First-principles data

With MACE-MPA-0+D3(BJ) (machine-learned potential), we obtain for neutral Ge$_\text{Sn}$ (next to 3 S and 3 Se) in a sheet of Sn$_{2}$GeS$_{2}$Se$_{4}$ (27-atom cell, from the pure elements) a formation energy of 0.75 eV. With PBEsol, we obtain for MnFeB$_{2}$ (#26) an E$_{f}$ of -0.49 eV per atom. Calculations on a (110)-oriented surface of Co$_{2}$GaSn (#123) (4.3 Å film) with SevenNet-0 (machine-learned potential) yield a surface energy γ of 0.94 J m⁻². Calculations on a (100)-oriented surface of In$_{2}$GaAs$_{3}$ (#119) (6.3 Å film) with PBEsol yield an avg. NN distance r$_{NN}$ of 2.552 angstrom, a slab thickness between the outermost nuclei of 4.820 angstrom and a minimum atomic pair distance r$_{min}$ of 2.457 angstrom. With BLYP, we obtain for Pb$_\text{In}$ in InBN$_{2}$ (#115) (1 in 8) a largest local spin magnetic moment μ$_{spin}$ of 0.156 μ_B. Calculations on the (11-20) surface of TaSi3C4 (P3m1) (6.3 Å film) with r2SCAN yield an ionization energy of 4.66 eV. Calculations on a (001)-oriented surface of C49 TiSi$_{2}$ (3.6 Å film) with PBE yield a workfunction of 4.32 eV. As measured, TiSi2 (Fddd) has a work function of 3.95 eV. Calculations on Ag2CuSn (Pmm2) with MACE-MPA-0 (machine-learned potential) yield an incompressibility of 73 GPa. Calculations on a sheet of Al2BN3 with PBE+D4 yield an ionization energy of 5.30 eV. Calculations on an atomically thin sheet of ordered W$_{0.5}$Mo$_{0.5}$O$_{3}$ (#31) (1 layer) with rev-vdW-DF2 yield a CBM effective mass of 0.50 mₑ. Calculations on a (010)-oriented surface of Ta$_{2}$O$_{5}$ (#59) (6.5 Å film) with PBEsol yield an electron affinity (EA) of 3.68 eV. Experimentally, Ta2O5 (phase not stated) has an electron affinity of 3.3 eV. With PBEsol, we obtain for a (11$\bar{2}$0)-oriented surface of Na$_{2}$LiSbO$_{4}$ (#187) (7.2 Å film) a surface energy γ of 0.23 J m⁻². With PBEsol, we obtain for Pb$_\text{Al}$ in B3 AlP (1 in 16) (remark: doubtful) a total magnetic moment per cell of 0.921 μ_B. With PBEsol, we obtain for a (100)-oriented surface of CaLi$_{2}$ (#139) (17.1 Å film) a surface energy γ of 0.54 J m⁻². With PBE, we obtain for a neutral P vacancy (next to 4 Ga) in Ga3AlP4 (Amm2) (32-atom cell) an avg. 1NN radial relaxation around the defect (+ outward, − inward) of -0.156 angstrom and a max. displacement of host atoms of 0.164 angstrom. Calculations on a (111) film of CaF2 (about 13 Å thick) with PBEsol yield an ionization energy of 8.07 eV.